Computed values

formula, space group, case, functional, result, expt.
2H-tantalum(IV) sulfide, "P63/mmc, hexagonal", -, "Meep, on r2SCAN", extinction ratio of the wire-grid polariser at a wavelength of 365 nm 17.8 dB; wire-grid transmittance T at λ = 365 nm 72 %, -
ScRuP (scandium ruthenium phosphide), "Pnma, orthorhombic", -, r2SCAN meta-GGA, magnetic moment per atom 0.00 μB per atom, -
Ba2ZnWO6, Fm-3m, -, r2SCAN meta-GGA, volumetric mass density 7.67 g/cm^3; energy relative to competing phases -17 meV/atom; E_coh per atom 5.76 eV atom⁻¹, -
NiPtF6 (nickel platinum fluoride), "R-3, rhombohedral", -, "Meep, on r2SCAN with the gap of HSE06", extinction ratio of the wire-grid polariser at a wavelength of 248 nm 11.0 dB; wire-grid transmittance T at λ = 248 nm 65 %, -
PrGeH, "Cmcm, orthorhombic", -, r2SCAN meta-GGA, volumetric mass density 6.68 g/cm^3; energy relative to competing phases -85 meV/atom; DOS at E_F 0.16 per eV per atom, -
AuSi (gold silicide), "Pnma, orthorhombic", -, r2SCAN meta-GGA, compression modulus 98 GPa, -
PbVO3 (lead vanadium oxide), "P4mm, tetragonal", -, r2SCAN+U, "r2SCAN+U full-QHA orientation-averaged linear expansion coefficient α_L(300 K) 10.8 ×10⁻⁶ K⁻¹; degree of cancellation of the positive thermal expansivity contribution by negative-γ phonon modes at T = 300 K (Hubbard-corrected r2SCAN) 4 %; CLTE along the lowest-expansion direction (300 K, r2SCAN+U) 5.6 ×10⁻⁶ K⁻¹; maximum eigenvalue of the thermal expansion tensor at 300 K calculated with r²SCAN+U 19.3 ×10⁻⁶ K⁻¹", -
MgHg2CdSe4 (magnesium mercury cadmium selenide), "I-42m, tetragonal", -, HSE06 hybrid DFT, magnetic moment per atom 0.00 μB per atom, -
Ca3MoO6 (calcium molybdenum oxide), "R-3, rhombohedral", -, "a calculation of effective masses (r2SCAN on HSE06's structure, without spin-orbit coupling)", splitting between the top two valence bands at the VBM 0.14 eV, -
SrBi2O4 (strontium bismuth oxide), "C2/m, monoclinic", -, r2SCAN+rVV10, volumetric mass density 7.61 g/cm^3; energy relative to competing phases -24 meV/atom; E_coh per atom 4.54 eV atom⁻¹, density 7.392 g/cm³ (from XRD lattice parameters)
LaAg4Si2 (lanthanum silver silicide), "Cmmm, orthorhombic", (010) slab, r2SCAN meta-GGA, surface energy σ 1.10 J/m2, -
intermetallic HoTiFe8Co3, "Imm2, orthorhombic", (011) slab, r2SCAN meta-GGA, surface energy σ 2.18 J/m2, -